Nb3SnGe5 [C2] by r2SCAN -> mean distance d_avg of the 10 nearest atoms from the Nb site 2.844 Å
WNb₂Ge₂Si₄ [C2/m] by r2SCAN -> mean distance d_avg of the 10 nearest atoms from the Nb site 2.711 Å